Simulation summary

(111) surface of silicon with every outermost atom terminated by a single hydrogen atom, etch step (*Si)3Si• + CCl4(g) → (*Si)3SiCl + CCl3(g) (the dangling bond taking Cl from CCl4), 1.15 nm² surface cell / HSE06-D3(BJ)//r2SCAN+rVV10 (remark: not checked against measurements) / reactant adsorption energy (negative if bound) -0.48 eV / E_rxn (non-interacting products minus non-interacting reactants) -1.43 eV / reaction energy from separated reactants to adsorbed products -1.76 eV / desorption energy of the gas-phase product 0.33 eV
NO on the (211) surface of rhodium / detailed balance with unit sticking on RPBE//rev-vdW-DF2 (remark: the same calculation in rev-vdW-DF2 missed its lab check on binding energies) / log₁₀ of the desorption rate coefficient in s⁻¹ at 200 °C -8.3 / log₁₀ of the desorption rate coefficient in s⁻¹ at 300 °C -4.0 / log₁₀ of the desorption rate coefficient in s⁻¹ at 400 °C -1.1
interstitial O in amorphous InGaZnO4 (cooled at 270 K/ps), at a site where it rests at charge 0 as a peroxide ion, with O bonded to Zn at 2.00 Å, In at 2.09 Å, and O bonded to In at 2.12 Å, Zn at 2.27 Å, Zn at 2.32 Å / HSE06 (relaxed in HSE06) (remark: a learned potential made the glass; not checked against measurements, and a related check on crystals missed; one site in one model; includes a lasting rearrangement of the glass) / effective correlation energy U_eff 0.63 eV
N_O in a stack of (001)-oriented m-HfO₂ between (001)-oriented Ti₃AlC electrodes, 1.7 Å from the outermost atomic plane of the electrode at interface 1, coordinated by 2 Hf and 1 Ti, 7.5×10¹³ cm⁻² / LAK (remark: one site in one model; the defect moves or rebonds away from this site) / number of electrons the electrode gains from the defect, from Bader analysis -0.86 / Bader charge of the N atom -2.03 e
CuAu-I Ga₀.₅Al₀.₅As, point defect C_Ga, alloy with an ordered atomic arrangement / DD-RSH-CAM / nearest-neighbor C-As distance (charge state +1) 2.09 angstrom / off-center distance of the C dopant, charge state +1 0.01 angstrom / nearest-neighbor C-As distance (charge state 0) 2.13 angstrom / off-center distance of the C dopant, charge state 0 0.01 angstrom / nearest-neighbor C-As distance (charge state -1) 2.02 angstrom / off-center distance of the C dopant, charge state -1 1.21 angstrom
Mg-doped wurtzite ZnO with Mg on 66.7% of cation sites, (0001) thin film under -3% biaxial strain, one quasirandom Mg₃₂Zn₁₆O₄₈ supercell / DFT (LDA) (remark: not checked against measurements) / a-axis lattice constant 3.132 angstrom / c-axis length 5.228 angstrom
one O2 molecule on free-standing monolayer 1H-WS2 with two S vacancies, one in each face and as close as they can be / rev-vdW-DF2 on r2SCAN+rVV10 geometries (remark: r2SCAN+rVV10 missed its lab check on the few such cases measured; one such state, which may not be the lowest) / energy relative to the free gas (dissociated and chemisorbed) -8.81 eV
amorphous SiO₂ with 4.1×10¹⁴ OH/cm², bis(ethylcyclopentadienyl)ruthenium adsorbed on a full inhibitor layer of tris(dimethylamino)(methyl)silane (bound by SiMe(NMe2)3 + H* → SiC5H15N2* + C2H7N; 1.4 per nm²), less one molecule per cell,, 1.45 nm² supercell, gas pressure 10 Pa / transition-state theory on r2SCAN+rVV10 (remark: not checked against measurements; one patch of a glass that a learned potential made; the slab has a lower form; with estimated vibrations) / log10 θ_eq of the intact molecule at 250 °C, neglecting reactions -4.0
dissociation of gaseous GaBr₃(C₂H₄) into GaBr₃ and C₂H₄ / B2GP-PLYP-D3(BJ)//ωB97X-D3(BJ) (remark: not checked against measurements) / bond strength (BDE, 0 K) 0.42 eV
SiH2(NEt2)2 adsorbed on Mo(110), with half a layer of O in threefold hollows (2×1), coverage 0.55 × 10¹⁴ cm⁻², molecular state / rev-vdW-DF2 (remark: at best metastable, as a reacted form is lower in r2SCAN+rVV10) / minimum H-Mo distance between adsorbate H and surface Mo 1.95 angstrom
aqueous cleavage of the Ga-N bond of [Ga(OH)3-NH2]⁻ (a cluster model of GaN in an alkali) by water, hydrolytic cleavage in neat water with 3 additional explicit waters / r2SCAN-D4/SMD//B3LYP-D4 (remark: this method missed its lab check; the change with temperature is unreliable; the metal has fewer neighbors than in many solids, so may react far more easily than its film; the metal may hold too few waters; ωB97M-V's barriers on metals are below measured ones) / log10 k (Eyring, per bond, k in s⁻¹, 80 °C, pure water) 11.6 / log10 k (Eyring, per bond, k in s⁻¹, 160 °C, pure water) 12.1
titanium(III) nitride (Fm3̄m, cubic), triangular-microfaceted close-packed step (B step) between N-terminated (111) terraces, unreconstructed single-layer step, vicinal (221) surface, terrace width 8.6 Å, most stable edge termination in PBEsol at mid-range chemical potentials, lowest-coordinated atom 3-fold N, deficit of 0.67 N atoms per period relative to bulk plus terraces / DFT-PBEsol / relaxation-induced lowering of the step energy E_step per repeat unit along the edge -1567 meV / number of missing neighbors within 2.53 Å per step period, in excess of those of the terraces 0.0 / unit cell length along the step edge 2.98 angstrom / step height h 2.43 angstrom
(CH₃)₂NNH₂* dissociation into N(CH₃)₂* and NH₂* on W(110) / rev-vdW-DF2 / r‡(N–N), breaking bond 1.83 angstrom / abs(ν_imag) at the TS, rigid slab 526 cm⁻¹ / net Bader charge of the adsorbate at the transition state -0.21 e / ZPE difference between transition state and initial state -0.10 eV
amorphous Al₂O₃ with 7.2×10¹⁴ OH/cm², reaction O-[C4H12NSi]* + WF6 → O-WF5* + [C4H12NSi]F at a full inhibitor layer of bis(dimethylamino)dimethylsilane (bound by SiMe2(NMe2)2 + H* → SiC4H12N* + C2H7N; 1.8 per nm²), less one molecule per cell,, 1.11 nm² supercell, gas pressure 10 Pa / transition-state theory on r2SCAN+rVV10 (remark: not checked against measurements; an unconfirmed saddle; one patch of a glass that a learned potential made; other bonds change too; the slab has a lower form; with estimated vibrations) / log₁₀ of the Arrhenius prefactor for the surface reaction starting from the adsorbed state, in s⁻¹, at 400 °C 12.5 / log10 k_fwd (k_fwd in s⁻¹, adsorbed reactant) at 400 °C 6.5
pair of neutral Ag and Re atoms in vacuum, b = 0 trajectory on the lowest electronic state found, as a function of relative translational energy / scalar-relativistic Hartree-Fock (remark: not checked against measurements; lacks spin-orbit coupling, which matters here) / r_min at 1 eV 2.309 angstrom / r_min at 3 eV 2.098 angstrom / r_min at 10 eV 1.807 angstrom / r_min at 30 eV 1.522 angstrom / r_min at 100 eV 1.213 angstrom
Σ5 (001) twist grain boundary in bcc Fe / RPBE (remark: the same calculation in r2SCAN missed its lab check) / excess energy of the grain boundary per unit area 1.512 J m⁻²
amorphous In-Ga-Zn oxide (In:Ga:Zn = 5:1:6), O atom (neighbours Ga at 1.94 Å (which has 4 O), Zn at 1.99 Å (4 O), Zn at 2.00 Å (4 O), Zn at 2.10 Å (4 O); 2.54 Å from the defect) at interstitial H (charge 0; as H on metal; nearest metals Ga at 1.8 Å, Zn at 2.6 Å, Zn at 2.7 Å, Ga at 2.7 Å and In at 3.1 Å) / HSE06 on r2SCAN geometries (remark: a learned potential made the glass; this form is never the stable one in HSE06) / s-orbital spin population in the atom's PAW sphere 0.004 electrons / p-orbital spin population in the atom's PAW sphere 0.054 electrons
pristine Cu(111), acetylacetone (enol) adsorbed, 0.88 nm² supercell / rev-vdW-DF2//r2SCAN+rVV10 (remark: this method missed its lab check on desorption) / non-dissociative adsorption energy (negative if bound) -0.54 eV
amorphous 1:2:1 indium-gallium-zinc oxide, O atom (bonded to 2 In and 2 Ga; to 2 In and 1 Ga without the defect; 2.62 Å from the defect) at an O vacancy holding one H (charge -1; as H on metal; the missing O was bonded to 2 In and 1 Ga; nearest metals Ga at 1.6 Å, In at 1.9 Å, In at 2.3 Å, In at 3.2 Å and Zn at 3.3 Å) / HSE06 on r2SCAN geometries (remark: such values missed their lab check; a learned potential made the glass; metals trap two of the electrons, and in HSE06 such forms are almost never as stable as charge +1) / oxygen-17 quadrupolar coupling C_Q -3.85 MHz
non-crystalline In-Ga oxide of metal composition In:Ga = 1:1, Ga atom (neighbours O at 1.81, 1.87, 1.99 and 2.08 Å; H at 1.59 Å; nearest metal Ga at 3.04 Å; 1.58 Å from the defect) at an O vacancy holding one H (charge -1; as H on metal; the missing O was bonded to 3 In and 1 Ga; nearest metals Ga at 1.7 Å, In at 1.8 Å, In at 2.5 Å, Ga at 3.6 Å and Ga at 3.7 Å) / HSE06 ΔSCF on r2SCAN geometries (remark: not checked against measurements; a learned potential made the glass; metals trap two of the electrons, and in HSE06 such forms are almost never as stable as charge +1; without the cell's charged background, about 0.2 eV higher per unit of positive charge) / Ga 2p chemical shift in binding energy, referenced to the average of all Ga sites in the defect-free film -0.17 eV
non-crystalline In-Ga oxide of metal composition In:Ga = 3:1, In atom (neighbours O at 2.19, 2.21, 2.21, 2.22 and 2.23 Å; H at 1.78 Å; nearest metal In at 3.11 Å; 1.78 Å from the defect) at an O vacancy holding one H (charge -1; as H on metal; the missing O was bonded to 3 In and 1 Ga; nearest metals Ga at 1.3 Å, In at 1.7 Å, In at 2.6 Å, In at 2.6 Å and In at 3.7 Å) / HSE06 ΔSCF on r2SCAN geometries (remark: not checked against measurements; a learned potential made the glass; metals trap two of the electrons, and in HSE06 such forms are almost never as stable as charge +1; without the cell's charged background, about 0.2 eV higher per unit of positive charge) / In 3d chemical shift in binding energy, referenced to the average of all In sites in the defect-free film -0.06 eV
pair of neutral Ga and Hf atoms in vacuum, most stable electronic state found within the spin-unrestricted approach / scalar-relativistic r2SCAN / ⟨S^2⟩ at 0.8 Å separation 3.76 / ⟨S^2⟩ at 0.9 Å separation 3.77 / ⟨S^2⟩ at 1 Å separation 0.76 / ⟨S^2⟩ at 1.1 Å separation 0.76 / ⟨S^2⟩ at 1.2 Å separation 0.77 / ⟨S^2⟩ at 1.3 Å separation 0.77
symmetric cleavage of gas-phase CF₂ICF₂I to give CF₂I + CF₂I, parent molecule: tetrafluoro-1,2-diiodoethane / ωB97M-V//ωB97X-D3(BJ) (remark: not checked against measurements) / bond strength (BDE, 0 K) 3.70 eV
the gas-phase dissociative ionization e⁻ + InH2(NEtMe) → InH(NEtMe)⁺ + H + 2 e⁻ / r2SCAN-D4//ωB97X-D3(BJ) (remark: not checked against measurements) / thermochemical threshold at 0 K 9.20 eV